DFT results

PET-OMat-S+D3(BJ) (machine-learned potential) gives In₂Ga₂AlP₅ (C222, orthorhombic) an enthalpy of formation of -0.33 eV atom⁻¹.